Simulation summary

We ran RPBE against the same structure on FeSi-type PtGa (compare: structure) and found that its relative energy ΔE_RPBE with respect to the trial's reported lower-energy structure is 32 meV per atom.

We ran RPBE against the same structure on TiGeSb (space group Pnma, No. 62) (compare: structure) and found that its relative energy ΔE_RPBE with respect to the trial's reported lower-energy structure is 37 meV per atom.